- W$_2$Re (Fmmm, No. 69), (001) slab, 19.8 Å slab: PBEsol work function 5.1 eV